Calculated properties

formula & symmetry & case & method & remark & result & observed \\
\hline
sodium cadmium tin chloride (Na$_{2}$CdSnCl$_{6}$) & R3, #146 & - & rMGGAC & - & hole effective mass (harmonic mean over directions) 1.670 m₀ & - \\
niobium boride (Nb$_{3}$B$_{4}$) & Immm, #71 & +0.8% biaxial strain parallel to (010) & vdW-DF & - & computed band gap 0.00 eV & unstrained Nb3B4 (Immm): band gap = 0 eV (metallic, no gap) \\
C$_{22}$H$_{12}$S$_{4}$ & P-1, #2 & - & r2SCAN+D3(BJ) & - & electron effective mass m* 3.36 m₀ & - \\
Co2FeNi3 & P4/mmm & - & DFT-HSE06 & - & net magnetic moment μ 1.49 μB per atom & - \\
intermetallic Ca$_{2}$In & P-62m, #189 & - & optB88-vdW & - & computed band gap 0.00 eV & - \\
Al2 As1 Ga2 P3 & P3m1, #156 & - & DFT-r2SCAN & - & threshold energy for strong absorption (10 per micrometer) 3.083 eV; R at 589 nm 28.68 %; refractive index at 589 nm 3.306; extinction coefficient at 589 nm 0.006; refractive index at 193 nm 1.637; extinction coefficient at 193 nm 2.919 & - \\
intermetallic Fe$_{3}$Zn & R-3m, #166 & NSP calculation & WC & - & density of states within about 0.4 eV of the Fermi energy 1.446 states/eV per atom & - \\
Hg3GeS2Se2 & Cmmm & - & TASK & - & R at 589 nm 36.65 %; refractive index at 589 nm 3.124; extinction coefficient at 589 nm 1.648; refractive index at 193 nm 1.129; extinction coefficient at 193 nm 1.684 & - \\
palladium manganese nickel sulfide (Pd$_{6}$MnNiS$_{8}$) & P2/m, #10 & +1% [100] uniaxial strain & optB88-vdW & - & net magnetic moment μ 0.23 μB per atom & - \\
intermetallic Ba$_{4}$Pt$_{2}$AuZn & P-6m2, #187 & - & DFT-r2SCAN & - & volume 39.5 Å³/atom & - \\
hafnium zirconium nitride (Hf$_{2}$ZrN$_{2}$) & R3m, #160 & under 2.5 GPa & DFT (LDA) & - & computed band gap 0.00 eV & - \\
CrPt2Ag & P4/mmm & - & DFT-r2SCAN & - & net magnetic moment μ 0.00 μB per atom & - \\
MgCo2 & Fd-3m & spins parallel & EV93 & - & net magnetic moment μ 0.97 μB per atom & - \\
Br$_6$CsMo & R$\bar{3}$m, No. 166 & - & MS0 & - & net magnetic moment μ 0.12 μB per atom & - \\
Ge1 Ni5 Si1 & P4/mmm, #123 & -1% biaxial strain parallel to (110) & DFT-r2SCAN & - & density of states within about 0.2 eV of the Fermi energy 0.244 states/eV per atom; ΔE vs. the undeformed cell 2.486 meV per atom; mean biaxial stress (tension positive) -3.411 GPa & - \\
B1 C2 Re2 Sc2 & P1, #1 & - & SevenNet-0 (machine-learned potential) & without LO-TO splitting & ω$_{max}$(Γ) 757 cm^-1 & - \\
cadmium zirconium nitride (CdZrN$_{2}$) & I4$_{1}$/amd, #141 & - & DFT-r2SCAN & - & heat of formation -0.91 eV/atom & - \\
C2 Fe4 Se1 Sn1 & P-6m2, #187 & in the unit cell of V$_{4}$SnC$_{2}$Se & DFT-r2SCAN & - & net magnetic moment μ 1.02 μB per atom & - \\
intermetallic MoPtCo & Cmmm, #65 & - & optB88-vdW & - & density of states within about 0.2 eV of the Fermi energy 1.172 states/eV per atom & - \\
Cd3 Se5 Te1 Zn3 & P3m1, #156 & +0.8% biaxial strain parallel to (0001) & DFT-r2SCAN & doubtful: two programs disagree under PBEsol & hole effective mass (harmonic mean over directions) 0.314 m₀ & - \\
C$_{6}$H$_{22}$Br$_{4}$N$_{2}$Sn & P-1, #2 & under 3 GPa & rVV10 & - & electron effective mass m* 1.07 m₀ & - \\
cesium indium bismuth hydride (CsInBiH) & P3m1, #156 & +2% biaxial strain parallel to (0001) & DFT-PBEsol & - & threshold energy for strong absorption (10 per micrometer) 1.313 eV; R at 589 nm 37.55 %; refractive index at 589 nm 3.644; extinction coefficient at 589 nm 1.331; refractive index at 193 nm 0.649; extinction coefficient at 193 nm 1.429 & - \\
Ag8SbP2 & C2/m & - & DFT-r2SCAN & - & computed band gap 0.00 eV & - \\
kesterite-type Cu$_{2}$ZnSnSe$_{4}$ & - & applied [100]–[001] shear of +1.5% & BLYP+D3 & - & ΔE vs. the undeformed cell 0.572 meV per atom; shear stress τ 0.510 GPa & - \\
intermetallic W$_{7}$Co$_{6}$ & R-3m, #166 & +2.4% biaxial strain parallel to (10-10) & PET-OMAD-S (machine-learned potential) & - & ΔE vs. the undeformed cell 21.90 meV per atom; mean biaxial stress (tension positive) 10.93 GPa & - \\
Au2In2Sb & P3m1 & at 3 GPa & DFT-PBEsol & - & density of states within about 0.2 eV of the Fermi energy 0.389 states/eV per atom & - \\
Ti3Mo & I4/mmm & - & DFT-PBEsol & - & computed band gap 0.00 eV & - \\
InAl3As2P2 & P3m1 & - & DFT-HSE06 & - & computed band gap 2.24 eV & - \\
Ta6W5Al & Immm & - & DFT-r2SCAN & - & density of states within about 0.4 eV of the Fermi energy 0.663 states/eV per atom; isotropic shear modulus μ (Hill approximation) 94.41 GPa; E$_{VRH}$ 250.4 GPa; Voigt-Reuss-Hill Poisson ratio ν$_{VRH}$ 0.326; aggregate compressional wave velocity V$_{P}$ 4.678 km s⁻¹; S-wave velocity of the polycrystalline material 2.376 km s⁻¹ & - \\
chalcopyrite CdGeAs$_{2}$ & - & -1.5% biaxial strain parallel to (110) & DFT-r2SCAN & - & volume 24.8 Å³/atom & - \\
C$_{4}$H$_{11}$NO$_{2}$Se & Pmn2$_{1}$, #31 & in the unit cell of C$_{4}$H$_{11}$NO$_{2}$S & r2SCAN+D3(BJ) & - & electron effective mass m* 1.02 m₀ & - \\
intermetallic CoIn$_{8}$ & P-62m, #189 & - & PET-OMat-S (machine-learned potential) & - & volume 24.5 Å³/atom & - \\